Simulation summary

r2SCAN+rVV10 run on pristine (100) surface of TiN, reaction MoCl5 → MoCl4* + Cl* at a full inhibitor layer of methanethiol (bound by MeSH → CH3S* + ½ H2; 6.2 per nm²), less one molecule per cell,, 1.78 nm² supercell finished: q_B(reacting Ti, TS) from Bader charge analysis = 1.98 e, q_B(reacting Mo, TS) from Bader charge analysis = 1.71 e, q_B(reacting Cl, TS) from Bader charge analysis = -0.64 e
HSE06-D3(BJ)//r2SCAN+rVV10 run on Si(111), with one F on each top Si atom, etch step (*Si)3SiF + Cl(g) → (*Si)2SiClF + *Si• (Cl• breaking the Si-Si back bond), 1.15 nm² cell (remark: this method missed its lab check on barriers; a barrierless path may exist; its electronic state is in doubt; semilocal DFT tends to lower or remove radicals' barriers; the saddle may be that of another motion; without the halogen atom's spin-orbit coupling) finished: energy of the TS referenced to the separated reactants = -0.91 eV
RPBE//rev-vdW-DF2 run on an adlayer of PhEt on Ru(0001), 1.02 nm² cell, PhEt: ethylbenzene (remark: not checked against measurements; a forced packing, past saturation) finished: mean energy of adsorption per adsorbed species at 3.9 nm⁻² (more negative = stronger binding, zero = unbound) = 1.32 eV
r2SCAN run on Ru at an Zr site in a-Ni₅₀Zr₅₀, mean value over the sites sampled (remark: this method missed its lab check; a learned potential made the glass; only 1 site gave a value; sites were chosen for an easy hop of the host's atom) finished: Q − Q_self for the vacancy hop, with Zr as the self-diffusing atom (barrier difference less binding) = 0.94 eV
transition-state theory on optB88-vdW//r2SCAN+rVV10 (no better than guessing on published processes) run on disordered RuO2 layer on Ru(0001), with 3.8 OH per nm² (a model of ruthenium's native oxide) versus amorphous SiO2 with 4.1 OH per nm², initial uptake of HfCl4 after the inhibitor bis(dimethylamino)dimethylsilane (100 Pa; a full layer wherever it stays), precursor at 10 Pa (remark: r2SCAN+rVV10 missed its lab check on sticking probabilities; first steps on ideal surfaces, not a film's selectivity; one patch of a glass that a learned potential made; the limits are for a further step that takes 1 s or no time; the slab has a lower form; this approach missed its lab check on selectivity; uptake on SiO2 is rough; uptake on oxidised Ru is rough) finished: lower limit of log10 of the uptake rate on oxidised Ru over that on SiO₂ at 250 °C = -3.5, lower limit of log10 of the uptake rate on oxidised Ru over that on SiO₂ at 350 °C = -5.3, upper limit of log10 of the uptake rate on oxidised Ru over that on SiO₂ at 250 °C = 0.4, upper limit of log10 of the uptake rate on oxidised Ru over that on SiO₂ at 350 °C = 0.9
r2SCAN+rVV10 run on HfCl₄ on the Si₀.₅Ge₀.₅(100) surface bearing OH on Si and H on Ge of every dimer in the alternate-side configuration, molecularly adsorbed at 0.82 per nm² (remark: one random arrangement of the alloy) finished: adsorbate net charge from Bader analysis = -0.06 e, E_vac(after adsorption) − E_vac(before adsorption) = 0.78 eV
r2SCAN+rVV10 run on layered hexagonal (held flat) AlN with Nd on 25% of the cation sites, stress-free, one quasi-random Al36Nd12N48 cell finished: effective coordination number of Al = 4.0, average length of bonds to Al = 1.952 Å, effective coordination number of Nd = 4.5, average length of bonds to Nd = 2.325 Å, effective coordination number of N = 3.5, average length of bonds to N = 1.973 Å
HSE06 on r2SCAN geometries run on In-Zn-O in the amorphous phase (In:Zn at. ratio 1:1), O atom (bonded to 2 In and 2 Zn; 3.30 Å from the defect) at an O vacancy holding two H (charge +2; as one H on metal and a hydroxyl; the missing O was bonded to 3 In and 1 Zn; nearest metals Zn at 1.9 Å, In at 2.2 Å, In at 2.2 Å, In at 2.7 Å and Zn at 3.3 Å) (remark: such values missed their lab check; a learned potential made the glass; the structure isn't a minimum in HSE06) finished: ¹⁷O quadrupolar coupling constant C_Q = -1.99 MHz